rhombohedral ScZr2 intermetallic (R-3m)
functional: r2SCAN
density: 5.31 g/cc
decomposition energy (negative if stable): 49 meV/atom
cohesion energy: 5.10 eV atom⁻¹
density of states at the Fermi level: 1.22 per eV per atom

tetragonal beryllium nickel oxide Be2NiO3 (P42/mmc), (101) surface, treated as non-magnetic
functional: r2SCAN
γ_surf: 1.65 J/m²

rhombohedral nickel stannate (NiSnO3) (R-3), temperature: 300
functional: r²SCAN+rVV10
remark: without scattering by spins
largest eigenvalue of κ_lat (r2SCAN, phonon BTE, T = 300 K): 15.60 W/(m K)
average lattice thermal conductivity κL at 300 K without isotope scattering (Boltzmann transport equation, r2SCAN): 14.97 W/(m K)
r2SCAN phonon thermal conductivity in the a direction at 300 K from Boltzmann transport theory: 14.15 W/(m K)
b-axis κl at T = 300 K obtained by solving the BTE with the r²SCAN functional: 14.15 W/(m K)
lattice thermal conductivity along [001] at 300 K obtained by solving the BTE with r2SCAN force constants: 15.60 W/(m K)

rhombohedral barium tin sulfide Ba3SnS (R3c)
functional: G0W0 from r²SCAN
onset of fast impact ionization (II) by conduction electrons in one-shot GW: 2 eV
onset of fast hole impact ionization (II) in one-shot GW: 6.0 eV
one-shot GW lifetime of electrons 15 eV above the bottom of the conduction band: 0.32 fs
calculated G0W0 quasiparticle gap used in the ionisation rate calculation: 1.15 eV

hexagonal sodium copper oxide Na3Cu7O5 (P-62c)
functional: r²SCAN+U
mean atomic volume: 14.0 Å^3/atom

rhombohedral calcium iron nickel antimonide CaFe3NiSb12 (R-3), temperature: 300
functional: Boltzmann equation in PET-MAD, on a structure that the potential relaxed and DFT didn't
off-diagonal fraction κOD/κL at 300 K (phonon Boltzmann transport, MLFF): 5.00 %
four-phonon scattering fraction for heat-carrying phonons at 300 K (BTE, MLIP): 8.0 %
Λ50 at 300 K (phonon BTE, MLIP): 60.2 nm
lattice thermal conductivity κa at 300 K (Boltzmann transport, ML potential): 3.87 W/(m K)
lattice thermal conductivity along the b axis at 300 K from the Boltzmann transport equation with a machine-learning potential: 3.87 W/(m K)
lattice thermal conductivity along the c axis at 300 K (BTE, MLIP): 5.00 W/(m K)

tetragonal beryllium selenate (BeSeO4) (I-4), temperature: 300
functional: r²SCAN+rVV10
largest eigenvalue of κ_lat (r2SCAN, phonon BTE, T = 300 K): 20.75 W/(m K)
average lattice thermal conductivity κL at 300 K without isotope scattering (Boltzmann transport equation, r2SCAN): 20.05 W/(m K)
4-phonon to total scattering rate ratio for heat-carrying modes (phonon BTE, r2SCAN, 300 K): 15.3 %
κ-weighted median phonon MFP (r2SCAN, BTE, 300 K): 41.4 nm
r2SCAN phonon thermal conductivity in the a direction at 300 K from Boltzmann transport theory: 20.75 W/(m K)
b-axis κl at T = 300 K obtained by solving the BTE with the r²SCAN functional: 20.75 W/(m K)

ScHfIrPtSb2 (P3m1), gap: G0W0, wavelength: 248, period: 100, width: 30, height: 150
functional: r²SCAN+rVV10 with the gap of G0W0 from r²SCAN, with independent particles
film refractive index at 248 nm: 2.90
imaginary refractive index k of the film at 248 nm: 2.09

Mg8GeSb (P4mm), spin-orbit: if heavy
functional: the Boltzmann equation for a metal (r²SCAN, scaled by Ziman's formula, with PBEsol's spin-orbit correction)
electrical resistivity due to phonon scattering at 77 K in the Ziman approximation, using r2SCAN with any correction for spin-orbit interaction: 1.81 uOhm cm

orthorhombic Pa2Fe3Co intermetallic (Pmna)
functional: r²SCAN, from the optical spectrum
ωp,intra: 2.17 eV

YSc2P2S (Immm), (130) surface
functional: PBEsol
electron work function: 3.39 eV

AlB2-type magnesium diboride, (11-22) surface
functional: r2SCAN
γ_surf: 1.99 J/m²